Q: What does transition-state theory on r²SCAN+rVV10 with PBEsol's prefactor give for a single Fe adatom at a B step (with a triangular microfacet) of Ti(0001) (remark: this method missed its lab check on barriers; the adatom is metastable, as it's lower once it enters or rearranges the surface; functionals disagree on its spin)?
A: The jump rate per path over the step edge to the lower terrace at 25 °C is 3.9e-11 s⁻¹, the jump rate per path over the step edge to the lower terrace at 100 °C is 1.5e-06 s⁻¹, the jump rate per path over the step edge to the lower terrace at 250 °C is 0.26 s⁻¹ and the jump rate per path over the step edge to the lower terrace at 400 °C is 200 s⁻¹.

Q: What does transition-state theory on RPBE with r²SCAN+rVV10's prefactor give for a single Hf adatom at a close-packed step of W(110) (remark: the same calculation in r2SCAN+rVV10 missed its lab check on barriers)?
A: The jump rate per path over the step edge to the lower terrace at 25 °C is 5.9e-16 s⁻¹, the jump rate per path over the step edge to the lower terrace at 100 °C is 2e-10 s⁻¹, the jump rate per path over the step edge to the lower terrace at 250 °C is 0.00042 s⁻¹ and the jump rate per path over the step edge to the lower terrace at 400 °C is 1.3 s⁻¹.

Q: What does transition-state theory on RPBE with PBEsol's prefactor give for a single Mg adatom at an A step (with a square microfacet) of Hf(0001) (remark: the same calculation in r2SCAN+rVV10 missed its lab check on barriers; the slab's magnetism may be an artefact)?
A: The jump rate per path over the step edge to the lower terrace at 25 °C is 220 s⁻¹, the jump rate per path over the step edge to the lower terrace at 100 °C is 21000 s⁻¹, the jump rate per path over the step edge to the lower terrace at 250 °C is 3.7e+06 s⁻¹ and the jump rate per path over the step edge to the lower terrace at 400 °C is 6.6e+07 s⁻¹.

Q: What does transition-state theory on RPBE with r²SCAN+rVV10's prefactor give for In/Ir(111) (single adatom, B step, triangular microfacet) (remark: the same calculation in r2SCAN+rVV10 missed its lab check on barriers; only a scale, as the barrier is under 3 kT)?
A: The jump rate per path over the step edge to the lower terrace at 250 °C is 6.5e+10 s⁻¹ and the jump rate per path over the step edge to the lower terrace at 400 °C is 1.2e+11 s⁻¹.

Q: What does transition-state theory on RPBE with r²SCAN+rVV10's prefactor give for Mo/Re(0001) (single adatom, B step, triangular microfacet) (remark: the same calculation in r2SCAN+rVV10 missed its lab check on barriers)?
A: The jump rate per path over the step edge to the lower terrace at 25 °C is 7.9e-10 s⁻¹, the jump rate per path over the step edge to the lower terrace at 100 °C is 1.8e-05 s⁻¹, the jump rate per path over the step edge to the lower terrace at 250 °C is 1.7 s⁻¹ and the jump rate per path over the step edge to the lower terrace at 400 °C is 980 s⁻¹.

Q: What does transition-state theory on r²SCAN+rVV10 give for Sn/Ag(111) (single adatom, B step, triangular microfacet) (remark: this method missed its lab check on barriers; the adatom is metastable, as it's lower once it enters or rearranges the surface)?
A: The jump rate per path over the step edge to the lower terrace at 25 °C is 470 s⁻¹, the jump rate per path over the step edge to the lower terrace at 100 °C is 36000 s⁻¹, the jump rate per path over the step edge to the lower terrace at 250 °C is 5.1e+06 s⁻¹ and the jump rate per path over the step edge to the lower terrace at 400 °C is 8e+07 s⁻¹.

Task: estimate the transition-state theory on r²SCAN+rVV10 result for a single Al adatom at a B-type step on Al(111) with Mg in every other edge site (remark: this method missed its lab check on barriers; the added element's arrangement is assumed).
Answer: jump rate per path over the step edge to the lower terrace at 25 °C 0.32 s⁻¹, jump rate per path over the step edge to the lower terrace at 100 °C 150 s⁻¹, jump rate per path over the step edge to the lower terrace at 250 °C 170000 s⁻¹ and jump rate per path over the step edge to the lower terrace at 400 °C 8.2e+06 s⁻¹

Q: What does transition-state theory on r²SCAN+rVV10 with RPBE's prefactor give for a single Cu adatom at a close-packed step of Ni(100) (remark: this method missed its lab check on barriers)?
A: The jump rate per path over the step edge to the lower terrace at 25 °C is 2e-05 s⁻¹, the jump rate per path over the step edge to the lower terrace at 100 °C is 0.058 s⁻¹, the jump rate per path over the step edge to the lower terrace at 250 °C is 510 s⁻¹ and the jump rate per path over the step edge to the lower terrace at 400 °C is 78000 s⁻¹.

Q: What does transition-state theory on PBEsol with r²SCAN+rVV10's prefactor give for the Ru monomer at an A step (square microfacet) on Os(0001) (remark: the same calculation in r2SCAN+rVV10 missed its lab check on barriers)?
A: The jump rate per path over the step edge to the lower terrace at 25 °C is 2.8e-05 s⁻¹, the jump rate per path over the step edge to the lower terrace at 100 °C is 0.080 s⁻¹, the jump rate per path over the step edge to the lower terrace at 250 °C is 700 s⁻¹ and the jump rate per path over the step edge to the lower terrace at 400 °C is 110000 s⁻¹.

Q: What does transition-state theory on PBEsol give for a single Cr adatom at an A step (with a square microfacet) of Pd(111) (remark: the same calculation in r2SCAN+rVV10 missed its lab check on barriers)?
A: The jump rate per path over the step edge to the lower terrace at 25 °C is 80 s⁻¹, the jump rate per path over the step edge to the lower terrace at 100 °C is 10000 s⁻¹, the jump rate per path over the step edge to the lower terrace at 250 °C is 2.6e+06 s⁻¹ and the jump rate per path over the step edge to the lower terrace at 400 °C is 5.5e+07 s⁻¹.

Q: What does transition-state theory on r²SCAN+rVV10 with PBEsol's prefactor give for Pt/Zr(0001) (single adatom, B step, triangular microfacet) (remark: this method missed its lab check on barriers; the slab's magnetism may be an artefact)?
A: The jump rate per path over the step edge to the lower terrace at 25 °C is 1.4e-13 s⁻¹, the jump rate per path over the step edge to the lower terrace at 100 °C is 1.6e-08 s⁻¹, the jump rate per path over the step edge to the lower terrace at 250 °C is 0.0093 s⁻¹ and the jump rate per path over the step edge to the lower terrace at 400 °C is 15 s⁻¹.

Q: What does transition-state theory on r²SCAN+rVV10 give for Mg/Au(111) (single adatom, B step, triangular microfacet) (remark: this method missed its lab check on barriers)?
A: The jump rate per path over the step edge to the lower terrace at 25 °C is 2.5e+07 s⁻¹, the jump rate per path over the step edge to the lower terrace at 100 °C is 2.7e+08 s⁻¹, the jump rate per path over the step edge to the lower terrace at 250 °C is 4e+09 s⁻¹ and the jump rate per path over the step edge to the lower terrace at 400 °C is 1.8e+10 s⁻¹.